First-principles data

[PBE0-D3(BJ)] gas-phase reaction SiEt3 → SiEt2 + Et: bond-breaking enthalpy at 298 K = 259.3 kJ mol⁻¹, reaction entropy change at 298 K, 1 bar = 187 J/(mol K)
[DFT (r2SCAN)] cubic Mo (space group Im-3m, no. 229), pure shear stress on the (001) plane in the [100] direction: shear-induced dilatation at 21% shear strain = 2.0 %, shear-induced dilatation at 24.5% shear strain = 2.7 %, shear-induced dilatation at 26.2% shear strain = 3.1 %, shear-induced dilatation at 28% shear strain = 3.4 %
[scalar-relativistic r2SCAN] isolated system of one neutral rubidium atom and one neutral silver atom, minimum-energy electronic state among those found: highest occupied molecular orbital energy at a separation of 0.7 Å = -2.18 eV, highest occupied molecular orbital energy at a separation of 0.8 Å = -2.83 eV, highest occupied molecular orbital energy at a separation of 0.9 Å = -3.13 eV, highest occupied molecular orbital energy at a separation of 1 Å = -3.30 eV, highest occupied molecular orbital energy at a separation of 1.1 Å = -3.35 eV, highest occupied molecular orbital energy at a separation of 1.2 Å = -3.33 eV
[r2SCAN + transition-state theory with r2SCAN vibrations] Al5W (space group P6322), interstitial Al (remark: this method missed its lab check on diffusion in compounds): log10 of the defect diffusivity in the basal plane in cm²/s at 300 °C = -4.1
[RPBE//r2SCAN+rVV10] Ru(0001) with 6.0×10¹⁴ Cl/cm² on its terrace, etch step *RuO3 + *Cl → RuO3Cl(g) (the Ru is an adatom, and takes Cl from the terrace), in-plane supercell area: 1.01 nm2 (remark: not checked against measurements): ΔE_reaction (product adsorbed, most stable form found) = 0.11 eV
[r2SCAN+rVV10] IrO₂(110) at zero adsorbate coverage, etch step ClF3(g) → ClF (near the surface, with no covalent bond to it) + 2 F (each on 1 Ir) (ClF3 breaking its Cl-F bond), in-plane supercell area: 1.20 nm2 (remark: a structure isn't fully relaxed): zero-point contribution to the reaction energy, referenced to the separated reactants and taken to the product = 0.03 eV
[r2SCAN+rVV10] graphene with an adsorbed Rh_6 cluster, minimum-energy configuration found, non-reacted with the surface (remark: this method missed its lab check): binding energy per atom relative to isolated adatoms (positive = bound) = 1.86 eV, adatom detachment energy (one atom, final state an isolated adatom) = 2.79 eV, per-atom energy with the bulk metal as zero = 2.53 eV, E_bind per atom, free-atom reference (positive = stable) = 3.26 eV, energy cost of dividing into two surface-bound clusters with 4 and 2 atoms = 3.68 eV, energy cost of dividing into two surface-bound clusters with 3 and 3 atoms = 4.45 eV
[transition-state theory on PBEsol with r2SCAN+rVV10's prefactor] Ru monomer on W(110) with a quarter of the first-layer atoms replaced by Sb (remark: not checked against measurements; the adatom is metastable, as it's lower once it enters or rearranges the surface; the adatom is partly embedded, or the surface buckles under it; the added element's arrangement is assumed; the prefactor is assumed, and may be tenfold off): exchange frequency per pathway with a surface atom at 25 °C = 1.1e+10 s⁻¹, exchange frequency per pathway with a surface atom at 100 °C = 3.2e+10 s⁻¹, exchange frequency per pathway with a surface atom at 250 °C = 1.1e+11 s⁻¹
[DFT (r2SCAN)] amorphous In-Ga-Zn-O (In:Ga:Zn = 4:2:3), O atom (bonded to 2 In, 1 Ga and 1 Zn; 3.81 Å from the defect) at interstitial H (charge +1; as a hydroxyl; nearest metals Ga at 2.5 Å, In at 2.5 Å, In at 2.6 Å, Ga at 2.7 Å and In at 2.8 Å) (remark: such values missed their lab check; a learned potential made the glass): ¹⁷O quadrupolar coupling constant C_Q = 2.59 MHz, EFG tensor asymmetry = 0.76
[TASK on r2SCAN geometries] antimony-doped P6₃mc ZnO with 1.39% substitution on the zinc sublattice (5.9×10²⁰ dopant atoms/cm³), ordered doping, neutral 3m-symmetry centers, lattice parameters constrained to undoped r2SCAN values, excluding spin-orbit coupling (remark: the same calculation in HSE06 missed its lab check; another form is close in energy, and other methods may prefer it): calculated Eg(charged) − Eg(neutral) for the undoped host with as many extra electrons in jellium = -0.029 eV, absorption-edge blueshift for the pristine host with as many added electrons and a uniform compensating background = 0.857 eV, electron optical effective mass (undoped host, same electron concentration, jellium background) = 0.397 m₀, unscreened ħω_p (undoped host, same electron count, jellium background) = 1.43 eV
[PBEsol on HSE06 geometries] β-N₄Si₃ (space group P6₃/m, no. 176), iron atom occupying a silicon lattice site (FeSi), charge -2, spin 2, about Cs symmetry, nucleus: N with 2 Si at 1.65 Å and 1 Fe at 1.95 Å, 1.95 Å from the atom with the most spin: isotropic hyperfine parameter A_iso of ¹⁴N = 3.02 MHz, ¹⁴N anisotropic hyperfine constant b (A∥ = a + 2b) = 0.68 MHz, quadrupolar coupling constant CQ for nitrogen-14 = 1.03 MHz, spin density integrated over the atom's Voronoi cell = 0.114 electrons
[LC-ωPBE-D3(BJ)/SMD//B3LYP-D4] aqueous-phase Ge–H scission of Ge(OH)₃-H by the OH⁻ ion, 1 M etchant, 3 more waters treated explicitly, associative channel (remark: this method missed its lab check; the change with temperature is unreliable; ωB97M-V's barriers for Ge and SiGe are far above those from measured etch rates): log10 of the pseudo-first-order Eyring rate constant per bond in s⁻¹ at 80 °C and 1 mol/L etchant = -3.5